Computed values

orthorhombic Ta2Bi2SrO9 in Cmc2_1, Pt_Ta by HSE06 hybrid DFT => distance from the Pt atom to its nearest neighbour, O (charge +5) 1.90 Å, displacement of the Pt atom from the lattice site (charge +5) 0.15 Å, distance from the Pt atom to its nearest neighbour, O (charge +4) 1.83 Å, displacement of the Pt atom from the lattice site (charge +4) 0.15 Å, distance from the Pt atom to its nearest neighbour, O (charge +1) 1.81 Å, displacement of the Pt atom from the lattice site (charge +1) 0.11 Å
ordered Hf0.5Zr0.5O2 in Cmmm, Pt_i by HSE06 hybrid DFT => distance from the Pt atom to its nearest neighbour, O (charge +4) 1.97 Å, distance from the Pt atom to its nearest neighbour, O (charge +2) 1.99 Å, distance from the Pt atom to its nearest neighbour, O (charge 0) 1.98 Å, distance from the Pt atom to its nearest neighbour, O (charge -2) 2.27 Å, distance from the Pt atom to its nearest neighbour, O (charge -4) 2.27 Å
cubic Sc2O3 in Ia-3, interstitial Pt by HSE06 hybrid DFT (remark: the guest may have taken a host atom's site) => distance from the Pt atom to its nearest neighbour, O (charge -2) 2.28 Å